Simulation summary

Within r2SCAN+U, Co13O16 [R-3m] is found to have a net magnetization of 0.31 μB/atom.

Within r2SCAN+rVV10, In2Ag2Te3S [C2, No. 5] is found to have a net magnetization of 0.00 μB/atom.